Computed values

1. pentatungsten trisilicide (W5Si3) [I4/mcm, no. 140], W5Si3-type crystal, [001] tensile test, cell otherwise free to relax: r²SCAN (remark: past the first instability in r2SCAN) length of the most stretched W–W bond at 7.5% tensile strain 2.654 angstrom, length of the most stretched W–W bond at 10% tensile strain 2.716 angstrom, length of the most stretched W–W bond at 12.5% tensile strain 2.777 angstrom, length of the most stretched W–W bond at 15% tensile strain 2.839 angstrom, length of the most stretched W–W bond at 17.5% tensile strain 2.901 angstrom, length of the most stretched W–W bond at 20% tensile strain 2.962 angstrom